Computed values

RPBE-D3//r2SCAN+rVV10 run on PH3 adsorbed on Si(110), with one H on each top Si atom, coverage 0.80 per nm², intact (remark: not checked against measurements) finished: electronic adsorption energy ΔE_ads, exothermic negative = -0.14 eV
RPBE-D3//r2SCAN+rVV10 run on clean Cu2O(111) with adsorbed AlCl3, 0.81 intact molecules per nm² (remark: not checked against measurements; distant slab atoms move, so it may depend on the cell's size; counts from the monomer, though the vapour can be largely dimers; the surface is metastable, as it has a lower form) finished: electronic adsorption energy ΔE_ads, exothermic negative = -3.04 eV
ωB97M-V//r2SCAN+rVV10 run on RuO4(ads) on a-SiO2, Si-CH3 site density 4.1 /nm², 0.69 intact molecules per nm² (remark: not checked against measurements; one small patch, and a learned potential made the glass; at best metastable, as a reacted form is lower in r2SCAN+rVV10) finished: electronic adsorption energy ΔE_ads, exothermic negative = -0.54 eV
RPBE-D3//r2SCAN+rVV10 run on SiH4 adsorbed on Ge(110)-(1×1)-H with monolayer H termination of the top Ge atoms, 0.74 intact molecules per nm² (remark: not checked against measurements) finished: electronic adsorption energy ΔE_ads, exothermic negative = -0.15 eV
rev-vdW-DF2 run on atomic fluorine adsorbed on molybdenum (321) (remark: this method missed its lab check) finished: adsorbate binding energy (negative = attractive) = -5.81 eV, E_form using HF gas and H2 gas as references = -1.92 eV
ωB97M-V//r2SCAN+rVV10 run on trisilylamine adsorbed on fluorinated monoclinic HfO2(-111), with 18.3 F per nm², coverage 0.76 per nm², intact (remark: not checked against measurements; the surface is metastable, as it has a lower form; a bond of the surface opens) finished: electronic adsorption energy ΔE_ads, exothermic negative = -0.70 eV
r2SCAN+rVV10//rev-vdW-DF2 run on cyclo[CH2CH2CH2CHCH] adsorbed on Al-terminated RuAl(100) (remark: the same calculation in rev-vdW-DF2 missed its lab check) finished: adsorbate binding energy (negative = attractive) = -0.89 eV, E_form using CH4 gas and H2 gas as references = 4.53 eV
rev-vdW-DF2 run on CoCp(CO)2 adsorbed on bare NiSi(010), in the setting Pnma, whose b is the shortest axis, coverage 0.89 per nm², intact (remark: not checked against measurements; may include a relaxation of the slab itself; partly dissociated, with a bond stretched by over 18%; the thin slab distorts; the surface is metastable, as it has a lower form; a bond of the surface opens) finished: electronic adsorption energy ΔE_ads, exothermic negative = -2.34 eV
RPBE run on atomic O adsorbed on bare tetragonal W2N(001), of the β-Mo2N type, coverage 0.68 per nm² (remark: the same calculation in r2SCAN+rVV10 missed its lab check; the surface is metastable, as it has a lower form) finished: electronic adsorption energy ΔE_ads, exothermic negative = -6.36 eV, adsorption energy relative to ½ O2 = -3.46 eV
ωB97M-V//r2SCAN+rVV10 run on SiMe3(NMe2) adsorbed on bare anatase TiO2(101), 0.86 intact molecules per nm² (remark: not checked against measurements) finished: electronic adsorption energy ΔE_ads, exothermic negative = -1.32 eV
RPA+rSE@PBEsol//r2SCAN+rVV10 run on atomic O on beta-Si3N4(0001) with 6.0 NH2/nm² and 6.0 NH/nm², adsorbate surface density 0.67 × 10¹⁸ m⁻² (remark: not checked against measurements; at best metastable, as a reacted form is lower in r2SCAN+rVV10) finished: electronic adsorption energy ΔE_ads, exothermic negative = -2.23 eV
r2SCAN+rVV10//rev-vdW-DF2 run on Rh(acac)3 adsorbed on Rh(111) precovered with 3.8 NH per nm², 1.57 nm² cell, acac: acetylacetonate (remark: the same calculation in rev-vdW-DF2 missed its lab check on clean surfaces; the slab's lower magnetic state isn't used) finished: adsorbate binding energy (negative = attractive) = -2.28 eV, change in E_ads with respect to the pristine surface (positive = less strongly bound) = 1.00 eV
RPBE//rev-vdW-DF2 run on MoO2 adsorbed on the Si-terminated (10-11) surface of hexagonal MoSi2 (remark: the same calculation in rev-vdW-DF2 missed its lab check) finished: adsorbate binding energy (negative = attractive) = -4.55 eV, ΔEf (vs. Mo(s), H2O(g), H2(g)) = -0.97 eV
HSE06-D3//r2SCAN+rVV10 run on EtSH adsorbed on fluorinated α-Al2O3(0001), with 15.3 bridging F per nm², 0.73 intact molecules per nm² (remark: not checked against measurements) finished: electronic adsorption energy ΔE_ads, exothermic negative = -0.35 eV
RPBE//rev-vdW-DF2 run on Ru(EtCp)2 adsorbed on Ru(0001) precovered with 7.5 NH per nm², lateral cell area: 1.59 nm² (remark: the same calculation in rev-vdW-DF2 missed its lab check on clean surfaces) finished: adsorbate binding energy (negative = attractive) = 0.43 eV
RPA@PBEsol//r2SCAN+rVV10 run on EtSH adsorbed on bare TiN(100), coverage 0.86 per nm², intact (remark: not checked against measurements) finished: electronic adsorption energy ΔE_ads, exothermic negative = -0.66 eV
r2SCAN+rVV10//rev-vdW-DF2 run on HCN adsorbed on the Al/Rh-terminated RhAl(110) surface (remark: the same calculation in rev-vdW-DF2 missed its lab check) finished: adsorbate binding energy (negative = attractive) = -1.56 eV, formation energy E_f with respect to gaseous CH4, NH3 and H2 = 2.02 eV
RPA@PBEsol//r2SCAN+rVV10 run on RuCp2 adsorbed on a free monolayer of MoS2, 0.72 intact molecules per nm² (remark: not checked against measurements) finished: electronic adsorption energy ΔE_ads, exothermic negative = -0.41 eV
rev-vdW-DF2//r2SCAN+rVV10 run on hydroxylated bixbyite Y2O3(111) (3.1 bridging OH per nm²) with adsorbed AlCl3, 0.52 intact molecules per nm² (remark: not checked against measurements; counts from the monomer, though the vapour can be largely dimers) finished: electronic adsorption energy ΔE_ads, exothermic negative = -3.69 eV
rev-vdW-DF2 run on CH4 adsorbate on the clean (111) surface of copper, 1.14 intact molecules per nm² (remark: the same calculation in r2SCAN+rVV10 missed its lab check) finished: electronic adsorption energy ΔE_ads, exothermic negative = -0.12 eV
rev-vdW-DF2 run on atomic H adsorbed on bare CoSi2(111), ending in a Si-Co-Si trilayer, coverage 0.91 per nm² (remark: not checked against measurements) finished: electronic adsorption energy ΔE_ads, exothermic negative = -2.89 eV, adsorption energy relative to ½ H2 = -0.45 eV
r2SCAN+rVV10 run on CO/monoclinic ZrO2(-111) adsorption system, bare surface, 0.75 intact molecules per nm² finished: electronic adsorption energy ΔE_ads, exothermic negative = -0.56 eV
rev-vdW-DF2 run on CH3CH2CH3 on W(110) (remark: this method missed its lab check) finished: adsorbate binding energy (negative = attractive) = -0.38 eV, E_form using CH4 gas and H2 gas as references = 0.96 eV
rev-vdW-DF2 run on SiCl2(CH3)2 on Ir(111) (remark: this method missed its lab check) finished: adsorbate binding energy (negative = attractive) = -0.57 eV, formation energy ΔEf with respect to gaseous CH4, SiH4, HCl and H2 = -2.01 eV